Computed values

Crystal  Case  Method  Remark  Result
Ge_Ga near the a-Al₂O₃/a-InGa₃Zn₂O₈ interface  0.6 Å from interface 1 in a-InGa₃Zn₂O₈, coordinated by 4 O  HISS  one site in one model; a metastable level in HSE06; the glass itself may hold the carrier; the same calculation in HSE06 missed its lab check  transition level above valence band of amorphous InGa3Zn2O8 (0/-1) 3.45 eV
In_Hf near the a-HfO₂/a-InGa₃Zn₂O₈ interface  1.4 Å from interface 2 in a-HfO₂, coordinated by 6 O  HISS  one site in one model; involves a charge at which the stack's own anions bond to each other; not converged with the cell's size; the same calculation in HSE06 missed its lab check  transition level above valence band of amorphous InGa3Zn2O8 (+1/-1) 1.71 eV